When Ge5 Pb1 Sn2 in P3m1, #156 is calculated with DFT-PBEsol, the volume is 28 Å³ per atom.
We ran DFT-r2SCAN on HfZrTi2O8 in Pmmm (+2% biaxial strain in the (001) plane) (remark: doubtful) and found that its mean electron mass is 1.08 electron masses.